- vacant O site in amorphous InGaZnO$_4$ (270 K/ps quench), 168-atom sample no. 8: r²SCAN (remark: a learned potential made the glass; not checked against measurements; the RPA puts such levels lower in energy; corrected for the glass's own relaxation) transition level below conduction band (+2/0, between each charge's most stable site) -0.16 eV